crystal	space group	theory	density of electronic states g(E) within roughly 0.2 eV on either side of the Fermi level [states/eV per atom]
cubic TaNiCu4	F-43m	HISS	0.413